Simulation summary

formula; space group; theory; remark; mixing energy relative to SnGe and SnSi in the Cm structure [meV atom⁻¹]
ordered Sn0.5Si0.3Ge0.2; Cm; GFN1-xTB (tight binding); -; -52.79
Sn5SiGe4; Cm; HSEsol; doubtful: it includes the strain energy of another functional's geometry; 2.960
ordered Sn0.5Si0.4Ge0.1; Cm; GFN1-xTB (tight binding); -; -30.82